First-principles data

- bare RuO2(110) slab, reaction HfCl4 → HfCl3* + Cl* at a full inhibitor layer of aniline (bound by aniline → C6H6N* + H*; 1.7 per nm²), 1.18 nm² cell: r2SCAN+rVV10 (remark: an unconfirmed saddle; r2SCAN+rVV10's magnetism here may be an artefact; the inhibitors move aside, over an unknown barrier) QTAIM charge of the reacting Ru atom at the transition state 1.75 e, QTAIM charge of the reacting Hf atom at the transition state 2.54 e, QTAIM charge of the reacting Cl atom at the transition state -0.62 e
- bare Ru(10-10), reaction [C6H6N]* + MoCl5 → Cl* + [C6H6N]MoCl4* at a full inhibitor layer of aniline (bound by aniline → C6H6N* + ½ H2; 3.3 per nm²), 0.92 nm² cell: r2SCAN+rVV10 (remark: its electronic state is in doubt; r2SCAN+rVV10's magnetism here may be an artefact) QTAIM charge of the reacting Ru atom at the transition state 0.28 e, QTAIM charge of the reacting N atom at the transition state -1.19 e, QTAIM charge of the reacting Mo atom at the transition state 1.87 e, QTAIM charge of the reacting Cl atom at the transition state -0.57 e